Calculated properties

| compound | space group | case | functional | remark | result |
|---|---|---|---|---|---|
| MgGa2SiAs4 | No. 121 | Mg-on-Ga antisite defect (Mg_Ga), in the growth that favours it most | r2SCAN with HSE06 band edges | - | formation energy with Fermi level at valence band top (charge 0) 0.99 eV; formation energy with Fermi level at valence band top (charge -1) 1.02 eV |
| B1 AlN | - | substitutional Si on the N site (Si_N) | r2SCAN with HSE06 band edges | further charges may be stable | transition level above valence band (0/-1) 2.46 eV; transition level below conduction band (0/-1) 3.59 eV |
| Tb3WO6(BO3) | No. 173 | substitutional Ce on the Tb site (Ce_Tb) | HSE06 hybrid DFT | further charges may be stable; 4f levels left out | transition level above valence band (+1/0) 2.58 eV; transition level below conduction band (+1/0) 2.28 eV |
| HgCdS2 | Pna21 | (110) surface, ending in CdS over HgS, from the bulk band edges | r2SCAN+rVV10 | - | electron affinity 5.24 eV |